TiN(100) (clean surface), reaction TiCl4 → TiCl3* + Cl* at a full inhibitor layer of acetylacetone (enol) (bound by Hacac → C5H7O2* + ½ H2; 3.4 per nm²), less one molecule per cell,, 1.78 nm² cell, gas at 10 Pa; transition-state theory on optB88-vdW//r2SCAN+rVV10 (remark: not checked against measurements; from a constrained structure, not a true saddle; the adsorbed precursor is ionized, so this holds only at about one per cell; the rate leaves out the wait in a deeper state, so may be far too fast; the top may be a constrained point on the way into the layer; with estimated vibrations); Arrhenius activation energy for reaction from the adsorbed state (250 °C) 0.12 eV; decadic logarithm of the rate coefficient in s⁻¹ for reaction out of the adsorbed state at 250 °C 10.4
non-crystalline HfO2 with 6.7 surface OH groups per square nanometer, reaction [C4H9S]* + ZrCp(NMe2)3 → NMe2* + [C4H9S]Zr(C5H5)(NMe2)2 (ZrCp(NMe2)3 = (cyclopentadienyl)tris(dimethylamido)zirconium) at a full inhibitor layer of butanethiol (bound by BuSH + OH* → C4H9S* + H2O; 3.3 per nm²), less one molecule per cell,, 1.19 nm² cell; HSE06-D3(BJ)//r2SCAN+rVV10 (remark: not checked against measurements; one patch of a glass that a learned potential made); ΔE, separated reactants → separated products 1.39 eV
bare (110) face of tungsten, reaction [C4H9S]* + SiH3(NSi2H6) → NSi2H6* + [C4H9S]SiH3 at a full inhibitor layer of butanethiol (bound by BuSH → C4H9S* + ½ H2; 6.1 per nm²), less one molecule per cell,, 1.48 nm² cell; optB88-vdW//r2SCAN+rVV10 (remark: not checked against measurements; the reference layer relaxed to a lower form; the top may be a constrained point on the way into the layer); saddle-point energy relative to the isolated reactants 0.55 eV
methylated amorphous SiO2 (a model of SiOCH), with 2.8 Si-CH3 and 1.4 OH per nm², bis(acetylacetonato)dicarbonylruthenium adsorbed on a full inhibitor layer of acetic acid (bound by AcOH + OH* → C2H3O2* + H2O; 0.7 per nm²), 1.45 nm² cell; r2SCAN+rVV10 (remark: not checked against measurements; crowded by its periodic images; one patch of a glass that a learned potential made; the slab may have a lower form); energy change on adsorption of the intact molecule (negative if bound) -0.95 eV